r²SCAN gives an O atom (bonded to 2 In and 1 Ga; 2.81 Å from the defect) at interstitial H (charge -1; as H on metal; nearest metals In at 1.9 Å, In at 2.0 Å, Ga at 2.7 Å, In at 3.2 Å and In at 3.2 Å) in amorphous ternary oxide containing indium and gallium in a mole ratio of 3 to 1 (remark: not checked against measurements; a learned potential made the glass; usually not the lowest form at this charge; includes a lasting rearrangement of the glass; without the cell's charged background, about 0.2 eV higher per unit of positive charge; with the core hole its sign may differ) an initial-state O 1s binding-energy shift (relative to its element's mean in the defect-free film) of -0.05 eV and an initial-state O 1s binding-energy shift (relative to the same atom without the defect) of 0.10 eV.
r²SCAN predicts that an O atom (bonded to 1 Ga and 3 Zn; 3.17 Å from the defect) at an O vacancy (charge +2; the missing O was bonded to 2 Ga and 1 Zn; nearest metals Zn at 1.8 Å, Ga at 2.1 Å, Ga at 2.6 Å, Zn at 3.0 Å and Ga at 3.3 Å) in amorphous ternary oxide containing gallium and zinc in a mole ratio of 2 to 1 (remark: not checked against measurements; a learned potential made the glass; without the cell's charged background, about 0.2 eV higher per unit of positive charge; with the core hole its sign may differ) has an initial-state O 1s binding-energy shift (relative to its element's mean in the defect-free film) of 0.55 eV and an initial-state O 1s binding-energy shift (relative to the same atom without the defect) of 0.14 eV.
r²SCAN predicts that an O atom (bonded to 3 Ga; 3.31 Å from the defect) at an O vacancy (charge +2; the missing O was bonded to 2 Ga and 1 Zn; nearest metals Ga at 1.9 Å, Zn at 2.1 Å, Ga at 2.6 Å, Ga at 3.4 Å and Ga at 3.4 Å) in amorphous multicomponent oxide with In, Ga and Zn cations in a mole ratio of 1:4:1 (remark: not checked against measurements; a learned potential made the glass; includes a lasting rearrangement of the glass; without the cell's charged background, about 0.2 eV higher per unit of positive charge; with the core hole its sign may differ) has an initial-state O 1s binding-energy shift (relative to its element's mean in the defect-free film) of -0.03 eV and an initial-state O 1s binding-energy shift (relative to the same atom without the defect) of 0.07 eV.
r²SCAN predicts that an O atom (neighbours In at 2.06 Å (which has 5 O), In at 2.10 Å (5 O), In at 2.17 Å (5 O); 2.94 Å from the defect) at interstitial H (charge -1; as H on metal; nearest metals In at 1.8 Å, In at 2.0 Å, Ga at 3.1 Å, Ga at 3.5 Å and Ga at 3.7 Å) in amorphous ternary oxide containing indium and gallium in a mole ratio of 1 to 1 (remark: not checked against measurements; a learned potential made the glass; usually not the lowest form at this charge; without the cell's charged background, about 0.2 eV higher per unit of positive charge; with the core hole its sign may differ) has an initial-state O 1s binding-energy shift (relative to its element's mean in the defect-free film) of 0.03 eV and an initial-state O 1s binding-energy shift (relative to the same atom without the defect) of -0.72 eV.
r²SCAN gives an O atom (bonded to 2 In and 1 Ga; 2.48 Å from the defect) at an O vacancy (charge +2; the missing O was bonded to 2 In and 1 Ga; nearest metals Ga at 2.2 Å, In at 2.3 Å, In at 2.4 Å, Zn at 3.0 Å and In at 3.0 Å) in amorphous In-Ga-Zn oxide (In:Ga:Zn = 4:1:1) (remark: not checked against measurements; a learned potential made the glass; includes a lasting rearrangement of the glass; without the cell's charged background, about 0.2 eV higher per unit of positive charge; with the core hole its sign may differ) an initial-state O 1s binding-energy shift (relative to its element's mean in the defect-free film) of 0.01 eV and an initial-state O 1s binding-energy shift (relative to the same atom without the defect) of 0.25 eV.
r²SCAN predicts that an O atom (bonded to 1 In and 3 Zn; to 2 In and 2 Zn without the defect; 2.67 Å from the defect) at an O vacancy holding two H (charge 0; as two H on metals; the missing O was bonded to 2 In and 1 Zn; nearest metals Zn at 1.8 Å, In at 1.9 Å, In at 2.4 Å, In at 3.1 Å and Zn at 3.6 Å) in amorphous In-Zn oxide (In:Zn = 1:2) (remark: not checked against measurements; a learned potential made the glass; with the core hole its sign may differ) has an initial-state O 1s binding-energy shift (relative to its element's mean in the defect-free film) of -0.37 eV and an initial-state O 1s binding-energy shift (relative to the same atom without the defect) of -0.48 eV.
r²SCAN predicts that an O atom (bonded to 2 Ga and 2 Zn; 3.71 Å from the defect) at interstitial H (charge -1; as H on metal; nearest metals Ga at 1.6 Å, Zn at 2.2 Å, Ga at 2.5 Å, Zn at 2.9 Å and Zn at 3.0 Å) in amorphous ternary oxide containing gallium and zinc in a mole ratio of 1 to 1 (remark: not checked against measurements; a learned potential made the glass; usually not the lowest form at this charge; without the cell's charged background, about 0.2 eV higher per unit of positive charge; with the core hole its sign may differ) has an initial-state O 1s binding-energy shift (relative to its element's mean in the defect-free film) of 0.07 eV and an initial-state O 1s binding-energy shift (relative to the same atom without the defect) of 0.07 eV.
r²SCAN gives an O atom (bonded to 1 In, 2 Ga and 1 Zn; to 1 In, 1 Ga and 2 Zn without the defect; 2.77 Å from the defect) at interstitial H (charge -1; as a hydroxyl; nearest metals Zn at 2.3 Å, Zn at 2.4 Å, In at 2.6 Å, Ga at 2.6 Å and Ga at 2.7 Å) in amorphous In-Ga-Zn oxide (In:Ga:Zn = 2:3:1) (remark: not checked against measurements; a learned potential made the glass; metals trap two of the electrons, and in HSE06 such forms are almost never as stable as charge +1; includes a lasting rearrangement of the glass; without the cell's charged background, about 0.2 eV higher per unit of positive charge; with the core hole its sign may differ) an initial-state O 1s binding-energy shift (relative to its element's mean in the defect-free film) of 0.00 eV and an initial-state O 1s binding-energy shift (relative to the same atom without the defect) of -0.19 eV.
r²SCAN predicts that an O atom (bonded to 3 Zn; 3.00 Å from the defect) at an O vacancy with one H 3.7 Å away (charge -1; as H on metal; the missing O was bonded to 1 In and 2 Zn; the metals nearest to the vacant site are In at 1.7 Å, Zn at 1.8 Å, Zn at 1.9 Å, Zn at 2.5 Å and Zn at 3.2 Å) in amorphous InGaZnO4 of low density (5.24 g/cm³) (remark: not checked against measurements; a learned potential made the glass; metals trap two of the electrons, and in HSE06 such forms are almost never as stable as charge +1; without the cell's charged background, about 0.2 eV higher per unit of positive charge; with the core hole its sign may differ) has an initial-state O 1s binding-energy shift (relative to its element's mean in the defect-free film) of -0.49 eV and an initial-state O 1s binding-energy shift (relative to the same atom without the defect) of 0.18 eV.
r²SCAN predicts that an O atom (bonded to 3 In and 1 Ga; 2.51 Å from the defect) at an O vacancy with one H 2.3 Å away (charge -1; as H on metal; the missing O was bonded to 1 In, 2 Ga and 1 Zn; the metals nearest to the vacant site are Ga at 1.6 Å, In at 1.7 Å, Ga at 2.5 Å, Zn at 2.6 Å and In at 3.7 Å) in amorphous In-Ga-Zn oxide (In:Ga:Zn = 1:2:1) (remark: not checked against measurements; a learned potential made the glass; metals trap two of the electrons, and in HSE06 such forms are almost never as stable as charge +1; without the cell's charged background, about 0.2 eV higher per unit of positive charge; with the core hole its sign may differ) has an initial-state O 1s binding-energy shift (relative to its element's mean in the defect-free film) of 0.57 eV and an initial-state O 1s binding-energy shift (relative to the same atom without the defect) of -0.19 eV.
r²SCAN predicts that an O atom (bonded to 4 Zn; 3.68 Å from the defect) at an O vacancy holding one H (charge -1; as H on metal; the missing O was bonded to 1 Ga and 3 Zn; nearest metals Zn at 1.8 Å, Zn at 1.9 Å, Ga at 2.3 Å, Zn at 2.4 Å and Zn at 3.3 Å) in amorphous Ga-Zn oxide (Ga:Zn = 1:2) (remark: not checked against measurements; a learned potential made the glass; metals trap two of the electrons, and in HSE06 such forms are almost never as stable as charge +1; includes a lasting rearrangement of the glass; without the cell's charged background, about 0.2 eV higher per unit of positive charge; with the core hole its sign may differ) has an initial-state O 1s binding-energy shift (relative to its element's mean in the defect-free film) of -0.04 eV and an initial-state O 1s binding-energy shift (relative to the same atom without the defect) of -0.06 eV.
r²SCAN gives an O atom (bonded to 3 Ga; to 1 In and 2 Ga without the defect; 2.60 Å from the defect) at an O vacancy with two H 3.5 and 4.1 Å away (charge 0; as two H on metals; the missing O was bonded to 1 In and 2 Ga; the metals nearest to the vacant site are Ga at 2.0 Å, In at 2.0 Å, Ga at 2.3 Å, In at 3.0 Å and In at 3.5 Å) in amorphous ternary oxide containing indium and gallium in a mole ratio of 1 to 2 (remark: not checked against measurements; a learned potential made the glass; with the core hole its sign may differ) an initial-state O 1s binding-energy shift (relative to its element's mean in the defect-free film) of 0.08 eV and an initial-state O 1s binding-energy shift (relative to the same atom without the defect) of 0.15 eV.
r²SCAN predicts that an O atom (bonded to 2 In and 2 Zn; 3.84 Å from the defect) at interstitial H (charge -1; as a hydroxyl; nearest metals Zn at 2.2 Å, Zn at 2.4 Å, Zn at 2.5 Å, Zn at 2.5 Å and Zn at 2.6 Å) in amorphous ternary oxide containing indium and zinc in a mole ratio of 1 to 3 (remark: not checked against measurements; a learned potential made the glass; it may ionize in a larger cell; metals trap two of the electrons, and in HSE06 such forms are almost never as stable as charge +1; without the cell's charged background, about 0.2 eV higher per unit of positive charge; with the core hole its sign may differ) has an initial-state O 1s binding-energy shift (relative to its element's mean in the defect-free film) of 0.31 eV and an initial-state O 1s binding-energy shift (relative to the same atom without the defect) of 0.07 eV.
r²SCAN predicts that an O atom (bonded to 3 Ga; 3.30 Å from the defect) at an O vacancy with one H 3.1 Å away (charge -1; as H on metal; the missing O was bonded to 1 Ga and 2 Zn; the metals nearest to the vacant site are Zn at 1.6 Å, Ga at 1.6 Å, Zn at 2.2 Å, Zn at 2.6 Å and In at 3.3 Å) in amorphous In-Ga-Zn oxide (In:Ga:Zn = 2:1:1) (remark: not checked against measurements; a learned potential made the glass; the structure isn't a minimum in HSE06; it may ionize in a larger cell; metals trap two of the electrons, and in HSE06 such forms are almost never as stable as charge +1; without the cell's charged background, about 0.2 eV higher per unit of positive charge; with the core hole its sign may differ) has an initial-state O 1s binding-energy shift (relative to its element's mean in the defect-free film) of 0.29 eV and an initial-state O 1s binding-energy shift (relative to the same atom without the defect) of -0.10 eV.
r²SCAN gives an O atom (bonded to 1 In, 1 Ga and 1 Zn; 3.54 Å from the defect) at interstitial H (charge +1; as a hydroxyl; nearest metals Zn at 2.3 Å, Zn at 2.4 Å, Zn at 2.8 Å, Zn at 2.9 Å and In at 2.9 Å) in amorphous multicomponent oxide with In, Ga and Zn cations in a mole ratio of 1:3:6 (remark: not checked against measurements; a learned potential made the glass; without the cell's charged background, about 0.2 eV higher per unit of positive charge; with the core hole its sign may differ) an initial-state O 1s binding-energy shift (relative to its element's mean in the defect-free film) of 0.07 eV and an initial-state O 1s binding-energy shift (relative to the same atom without the defect) of 0.03 eV.
r²SCAN gives an O atom (bonded to 1 Ga and 3 Zn; 3.04 Å from the defect) at an O vacancy (charge 0; the missing O was bonded to 2 In, 1 Ga and 1 Zn; nearest metals In at 2.3 Å, In at 2.4 Å, Zn at 2.5 Å, Ga at 3.0 Å and Zn at 3.2 Å) in amorphous multicomponent oxide with In, Ga and Zn cations in a mole ratio of 2:1:3 (remark: not checked against measurements; a learned potential made the glass; with the core hole its sign may differ) an initial-state O 1s binding-energy shift (relative to its element's mean in the defect-free film) of 0.40 eV and an initial-state O 1s binding-energy shift (relative to the same atom without the defect) of 0.27 eV.
r²SCAN predicts that an O atom (bonded to 2 Ga and 1 Zn; 2.70 Å from the defect) at an O vacancy holding one H (charge +1; as H on metal; the missing O was bonded to 2 Ga and 1 Zn; nearest metals Ga at 1.9 Å, Ga at 2.0 Å, Zn at 2.6 Å, Zn at 3.0 Å and Zn at 3.4 Å) in amorphous ternary oxide containing gallium and zinc in a mole ratio of 1 to 5 (remark: not checked against measurements; a learned potential made the glass; without the cell's charged background, about 0.2 eV higher per unit of positive charge; with the core hole its sign may differ) has an initial-state O 1s binding-energy shift (relative to its element's mean in the defect-free film) of -0.02 eV and an initial-state O 1s binding-energy shift (relative to the same atom without the defect) of 0.16 eV.
r²SCAN predicts that an O atom (neighbours Ga at 1.88 Å (which has 4 O), Ga at 2.01 Å (5 O), In at 2.13 Å (5 O), In at 2.45 Å (5 O); 3.39 Å from the defect) at an O vacancy (charge 0; the missing O was bonded to 1 In, 1 Ga and 2 Zn; nearest metals In at 1.7 Å, Zn at 1.9 Å, Zn at 2.2 Å, Ga at 2.6 Å and In at 3.6 Å) in amorphous multicomponent oxide with In, Ga and Zn cations in a mole ratio of 3:2:1 (remark: not checked against measurements; a learned potential made the glass; includes a lasting rearrangement of the glass; with the core hole its sign may differ) has an initial-state O 1s binding-energy shift (relative to its element's mean in the defect-free film) of 0.95 eV and an initial-state O 1s binding-energy shift (relative to the same atom without the defect) of -0.41 eV.
r²SCAN gives an O atom (bonded to 2 Ga; to 3 Ga without the defect; 3.41 Å from the defect) at an O vacancy (charge 0; the missing O was bonded to 4 Ga; nearest metals Ga at 1.2 Å, Ga at 1.7 Å, Ga at 2.2 Å, Ga at 2.5 Å and Ga at 3.5 Å) in am-Ga₂O₃ (remark: not checked against measurements; a learned potential made the glass; with the core hole its sign may differ) an initial-state O 1s binding-energy shift (relative to its element's mean in the defect-free film) of -0.36 eV and an initial-state O 1s binding-energy shift (relative to the same atom without the defect) of -0.05 eV.
r²SCAN predicts that an O atom (of a hydroxyl; neighbours Zn at 1.97 Å (which has 4 O), Zn at 2.01 Å (4 O), Zn at 2.06 Å (4 O); H at 1.006 Å; 1.01 Å from the defect) at interstitial H (charge +1; as a hydroxyl; nearest metals Zn at 2.2 Å, Zn at 2.3 Å, Zn at 2.4 Å, Zn at 2.5 Å and Zn at 2.6 Å) in amorphous ternary oxide containing indium and zinc in a mole ratio of 1 to 5 (remark: not checked against measurements; a learned potential made the glass; without the cell's charged background, about 0.2 eV higher per unit of positive charge; with the core hole its sign may differ) has an initial-state O 1s binding-energy shift (relative to its element's mean in the defect-free film) of 1.01 eV and an initial-state O 1s binding-energy shift (relative to the same atom without the defect) of 1.20 eV.
r²SCAN gives an O atom (bonded to 3 Ga; to 1 In and 3 Ga without the defect; 2.95 Å from the defect) at an O vacancy with one H 4.1 Å away (charge +1; as H on metal; the missing O was bonded to 3 Ga; the metals nearest to the vacant site are Ga at 2.2 Å, Ga at 2.6 Å, Ga at 2.9 Å, Ga at 3.1 Å and Ga at 3.1 Å) in amorphous ternary oxide containing indium and gallium in a mole ratio of 1 to 5 (remark: not checked against measurements; a learned potential made the glass; without the cell's charged background, about 0.2 eV higher per unit of positive charge; with the core hole its sign may differ) an initial-state O 1s binding-energy shift (relative to its element's mean in the defect-free film) of -0.08 eV and an initial-state O 1s binding-energy shift (relative to the same atom without the defect) of -0.49 eV.
r²SCAN gives an O atom (bonded to 2 In and 1 Ga; 3.67 Å from the defect) at interstitial H (charge -1; as a hydroxyl; nearest metals Zn at 2.4 Å, In at 2.6 Å, In at 2.7 Å, Ga at 2.9 Å and Zn at 2.9 Å) in amorphous multicomponent oxide with In, Ga and Zn cations in a mole ratio of 1:1:2 (remark: not checked against measurements; a learned potential made the glass; it may ionize in a larger cell; metals trap two of the electrons, and in HSE06 such forms are almost never as stable as charge +1; includes a lasting rearrangement of the glass; without the cell's charged background, about 0.2 eV higher per unit of positive charge; with the core hole its sign may differ) an initial-state O 1s binding-energy shift (relative to its element's mean in the defect-free film) of 0.19 eV and an initial-state O 1s binding-energy shift (relative to the same atom without the defect) of 0.18 eV.
r²SCAN gives an O atom (bonded to 4 In; 3.61 Å from the defect) at an O vacancy (charge +2; the missing O was bonded to 3 In; nearest metals In at 2.5 Å, In at 2.6 Å, In at 2.6 Å, In at 3.4 Å and In at 3.4 Å) in amorphous ternary oxide containing indium and zinc in a mole ratio of 5 to 1 (remark: not checked against measurements; a learned potential made the glass; without the cell's charged background, about 0.2 eV higher per unit of positive charge; with the core hole its sign may differ) an initial-state O 1s binding-energy shift (relative to its element's mean in the defect-free film) of 0.59 eV and an initial-state O 1s binding-energy shift (relative to the same atom without the defect) of 0.41 eV.
r²SCAN gives an O atom (bonded to 4 In; 2.73 Å from the defect) at an O vacancy holding one H (charge -1; as H on metal; the missing O was bonded to 3 In and 1 Zn; nearest metals In at 1.8 Å, In at 2.3 Å, Zn at 2.7 Å, In at 3.7 Å and In at 3.8 Å) in amorphous ternary oxide containing indium and zinc in a mole ratio of 2 to 1 (remark: not checked against measurements; a learned potential made the glass; it may ionize in a larger cell; metals trap two of the electrons, and in HSE06 such forms are almost never as stable as charge +1; without the cell's charged background, about 0.2 eV higher per unit of positive charge; with the core hole its sign may differ) an initial-state O 1s binding-energy shift (relative to its element's mean in the defect-free film) of 0.76 eV and an initial-state O 1s binding-energy shift (relative to the same atom without the defect) of 0.10 eV.
r²SCAN gives an O atom (bonded to 2 In and 1 Ga; 3.68 Å from the defect) at interstitial H (charge +1; as a hydroxyl; nearest metals In at 2.4 Å, In at 2.4 Å, In at 3.0 Å, Ga at 3.1 Å and Ga at 3.1 Å) in amorphous ternary oxide containing indium and gallium in a mole ratio of 2 to 1 (remark: not checked against measurements; a learned potential made the glass; without the cell's charged background, about 0.2 eV higher per unit of positive charge; with the core hole its sign may differ) an initial-state O 1s binding-energy shift (relative to its element's mean in the defect-free film) of 0.59 eV and an initial-state O 1s binding-energy shift (relative to the same atom without the defect) of 0.16 eV.
r²SCAN gives an O atom (bonded to 3 In and 1 Zn; 2.65 Å from the defect) at an O vacancy holding one H (charge +1; as H on metal; the missing O was bonded to 2 In, 1 Ga and 1 Zn; nearest metals Ga at 1.8 Å, Zn at 2.3 Å, In at 2.6 Å, In at 2.9 Å and In at 3.1 Å) in amorphous multicomponent oxide with In, Ga and Zn cations in a mole ratio of 3:1:1 (remark: not checked against measurements; a learned potential made the glass; without the cell's charged background, about 0.2 eV higher per unit of positive charge; with the core hole its sign may differ) an initial-state O 1s binding-energy shift (relative to its element's mean in the defect-free film) of 0.38 eV and an initial-state O 1s binding-energy shift (relative to the same atom without the defect) of 0.32 eV.
r²SCAN predicts that an O atom (bonded to 1 In, 1 Ga and 1 Zn; 2.84 Å from the defect) at an O vacancy with one H 2.7 Å away (charge -1; as H on metal; the missing O was bonded to 1 In, 1 Ga and 1 Zn; the metals nearest to the vacant site are Ga at 1.6 Å, Zn at 1.7 Å, In at 2.3 Å, Zn at 3.2 Å and Zn at 3.7 Å) in amorphous multicomponent oxide with In, Ga and Zn cations in a mole ratio of 5:1:6 (remark: not checked against measurements; a learned potential made the glass; it may ionize in a larger cell; metals trap two of the electrons, and in HSE06 such forms are almost never as stable as charge +1; without the cell's charged background, about 0.2 eV higher per unit of positive charge; with the core hole its sign may differ) has an initial-state O 1s binding-energy shift (relative to its element's mean in the defect-free film) of -0.26 eV and an initial-state O 1s binding-energy shift (relative to the same atom without the defect) of -0.47 eV.
r²SCAN gives an O atom (bonded to 1 In, 1 Ga and 1 Zn; 3.99 Å from the defect) at interstitial H (charge +1; as a hydroxyl; nearest metals Zn at 2.3 Å, Zn at 2.4 Å, Zn at 2.6 Å, In at 2.8 Å and Zn at 3.0 Å) in amorphous multicomponent oxide with In, Ga and Zn cations in a mole ratio of 5:1:3 (remark: not checked against measurements; a learned potential made the glass; without the cell's charged background, about 0.2 eV higher per unit of positive charge; with the core hole its sign may differ) an initial-state O 1s binding-energy shift (relative to its element's mean in the defect-free film) of -0.02 eV and an initial-state O 1s binding-energy shift (relative to the same atom without the defect) of 0.26 eV.